Simulation summary

Cu self-diffusion along the Σ17 (410)[001] symmetric tilt grain boundary in fcc Cu / r2SCAN (remark: this method missed its lab check) / migration barrier of the Cu vacancy (along [001]): 0.38 eV / migration barrier of the Cu vacancy (along [1-40]): 0.66 eV / migration barrier of the Cu self-interstitial (along [001]): 0.16 eV